Within r2SCAN+rVV10, antiperovskite Rb3AuO [Pm-3m] is found to have an average QTAIM charge of Rb of 0.77 e, an average QTAIM charge of Au of -0.82 e and an average QTAIM charge of O of -1.49 e. Within r2SCAN meta-GGA, K₅Eu₂Si₄O₁₃F [P2₁/m, #11] is found to have an average QTAIM charge of K of 0.86 e, an average QTAIM charge of Eu of 2.17 e, an average QTAIM charge of Si of 3.31 e, an average QTAIM charge of O of -1.62 e and an average QTAIM charge of F of -0.85 e. Within r2SCAN meta-GGA, HfMoGe [Pnma] is found to have an average QTAIM charge of Hf of 1.44 e, an average QTAIM charge of Mo of -0.13 e and an average QTAIM charge of Ge of -1.32 e. lithium niobium oxide (LiNb₈O₁₀) [I4₁/amd, #141] was studied in r2SCAN meta-GGA, where its average QTAIM charge of Li equals 0.91 e, its average QTAIM charge of Nb equals 1.49 e and its average QTAIM charge of O equals -1.29 e. Within r2SCAN meta-GGA, palladium copper antimonide (Pd₇CuSb₂) [I4/mmm, #139] is found to have an average QTAIM charge of Pd of -0.23 e, an average QTAIM charge of Cu of 0.30 e and an average QTAIM charge of Sb of 0.64 e. CsAuI₄O₁₂ [P1̄, #2] was studied in r2SCAN meta-GGA, where its average QTAIM charge of Cs equals 0.92 e, its average QTAIM charge of Au equals 1.27 e, its average QTAIM charge of I equals 2.69 e and its average QTAIM charge of O equals -1.08 e. Within r2SCAN meta-GGA, the La-Cu-In compound La₃Cu₉In₂ [Immm, #71] is found to have an average QTAIM charge of La of 1.43 e, an average QTAIM charge of Cu of -0.48 e and an average QTAIM charge of In of -0.01 e. Within r2SCAN meta-GGA, the Pd-Cu-Zn compound Pd₄CuZn₈ [Pmm2, #25] is found to have an average QTAIM charge of Pd of -0.56 e, an average QTAIM charge of Cu of -0.07 e and an average QTAIM charge of Zn of 0.29 e. Within r2SCAN+rVV10, CdIn₄Sb₄S [R3m, #160] is found to have an average QTAIM charge of Cd of 0.76 e, an average QTAIM charge of In of 0.57 e, an average QTAIM charge of Sb of -0.52 e and an average QTAIM charge of S of -0.95 e. Within r2SCAN+rVV10, potassium uranium neptunium selenide (K₂UNp₂Se₆) [C2/m, #12] is found to have an average QTAIM charge of K of 0.81 e, an average QTAIM charge of U of 1.97 e, an average QTAIM charge of Np of 1.81 e and an average QTAIM charge of Se of -1.20 e. C₁₆H₁₄Br₂N₂O₂ [P2₁/c, #14] was studied in r2SCAN+rVV10, where its average QTAIM charge of C equals 0.22 e, its average QTAIM charge of H equals 0.13 e, its average QTAIM charge of O equals -1.26 e, its average QTAIM charge of N equals -1.35 e and its average QTAIM charge of Br equals -0.09 e. Within r2SCAN meta-GGA, NiBi2 [C2/m] is found to have an average QTAIM charge of Ni of -0.28 e and an average QTAIM charge of Bi of 0.14 e.